DFT results

F_S in free-standing monolayer 2H-WS2 under 2% biaxial tensile strain by r2SCAN+rVV10 (remark: such values missed their lab check) → E(+1/0) - E_VBM 0.66 eV, E_CBM - E(+1/0) 0.81 eV, CTL (+1/0) w.r.t. vacuum -5.15 eV, E(0/−1) - E_VBM 1.84 eV, E_CBM - E(0/−1) -0.37 eV, CTL (0/-1) w.r.t. vacuum -3.97 eV
bixbyite In2O3 [#206], Cu_{i} defect by DD-RSH-CAM (remark: a lower state may be missing; less sure for a partly filled d or f shell; the host's gap may be too wide; this method missed its lab check) → E(+3/+2) - E_VBM 0.68 eV